TaMoO4 [P2_1/c]
functional: PBE
calculated VBM–CBM gap: 0.00 eV

ScAu3 (0001) surface [P6_3/mmc], d_slab = 12.0 Å
functional: PBE
calculated VBM–CBM gap: 0.00 eV

WMoGeSi3 [Pm]
functional: PBE
calculated VBM–CBM gap: 0.00 eV

AlB2N3 (010) surface [Cm], d_slab = 6.6 Å
functional: LDA
calculated VBM–CBM gap: 2.32 eV

beta-MoSi2 (0001) surface, d_slab = 4.4 Å
functional: HSE06
calculated VBM–CBM gap: 0.00 eV

ordered Sn0.5Si0.5O2 (010) surface [Cmmm], d_slab = 6.4 Å
functional: PW91
calculated VBM–CBM gap: 1.76 eV

TiSi, (100)-oriented film, thickness ≈ 10 Å, V substituted for the outermost Si
functional: LDA
calculated VBM–CBM gap: 0.00 eV

In2SiGeO7 [Cm]
functional: GW (G0W0@PBEsol)
calculated VBM–CBM gap: 4.65 eV